{"formula": "Sn3Si2", "sg": "R-3m", "case": "+1% biaxial strain in the (0001) plane", "xc": "r2SCAN", "εzz (z normal to the (0001) plane) [%]": -0.422}
{"formula": "Ga4Al2N3AsP2", "sg": "R3", "case": "(0001) biaxial strain, ε = +1.6%", "xc": "r2SCAN", "εzz (z normal to the (0001) plane) [%]": -0.734}